Simulation summary

According to DFT-r2SCAN, an O atom (bonded to 3 In and 1 Zn; 3.03 Å from the defect) at interstitial H (charge +1; as a hydroxyl; nearest metals Zn at 2.4 Å, Zn at 2.5 Å, Zn at 2.7 Å, In at 3.1 Å and Ga at 3.4 Å) in amorphous InGaZnO4 of low density (5.53 g/cm³) (remark: not checked against measurements; a learned potential made the glass; includes a lasting rearrangement of the glass; without the cell's charged background, about 0.2 eV higher per unit of positive charge; with the core hole its sign may differ) has an initial-state O 1s core-level shift (CLS) from the mean O binding energy in the defect-free film of 0.54 eV and an initial-state chemical shift of the O 1s XPS binding energy from the same atom's defect-free value of 0.27 eV.
According to transition-state theory on HSE06-D3(BJ)//r2SCAN+rVV10, Mo(CO)6 adsorbed on a full inhibitor layer of bis(dimethylamino)dimethylsilane (bound by SiMe2(NMe2)2 + H* → SiC4H12N* + C2H7N; 2.1 per nm²) on amorphous SiO2 surface bearing 4.1 OH groups per nm² (at a gas pressure of 10 Pa, in a 1.45 nm² simulation cell) (remark: not checked against measurements; one patch of a glass that a learned potential made; the slab has a lower form; with estimated vibrations) has a log₁₀ of the equilibrium fractional surface coverage of the undissociated molecule at 250 °C, reactions excluded of -7.6.
According to optB88-vdW//rev-vdW-DF2, CH2CNHCH adsorbed on Ru(0001) (remark: the same calculation in rev-vdW-DF2 missed its lab check) has a formation energy E_f with respect to gaseous CH4, NH3 and H2 of 2.85 eV.
At the HSE06-D3(BJ)//r2SCAN+rVV10 level, the reaction Hf* + 4 F* + H2(g) → Hf vacancy + HfHF3(g) + HF(g) at a top Hf atom (originally bonded to already come out onto the surface, 6.3 Å from its site, and has 6 F) on fluorinated m-HfO2(-111) with 18.3 F/nm² (1.31 nm² cell of a rebuilt version of the surface) (remark: r2SCAN+rVV10 missed its lab check on which materials etch; the surface has many rebuilt forms, and lower ones may exist; the surface is metastable, as it has a lower form) shows a net reaction energy per atom removed of 4.60 eV.
According to DFT-r2SCAN, a free-standing 0.22 nm thick (110) film of Mo in Im-3m (1 atomic layer, 300 K, current along [001]) (remark: not checked against measurements; the relaxation wasn't fully converged; magnetic here, unlike the bulk, perhaps spuriously; functionals differ widely on its moments) has a ballistic conductance divided by width (Gb/W) of 8.31 G₀/nm, a ballistic conductance per unit area of 2.89 ×10¹⁵ S/m², a ballistic conductance per area normalized to the bulk value of 2.35, a conductivity relative to bulk at the same constant relaxation time of 2.07 and a percentage of ballistic conductance carried by majority-spin electrons of 48 %.
At the ωB97X-D3(BJ) level, gaseous Zr(OiPr)4 (name: tetraisopropoxozirconium) shows a q_Hirshfeld(Zr) of 0.81 e and a Hirshfeld charge on each isopropoxo ligand of -0.20 e.